Computed values

When rhombohedral Bi3ScO6 (space group R-3, no. 148) is calculated with HSE06, the enthalpy of formation is -1.71 eV atom⁻¹.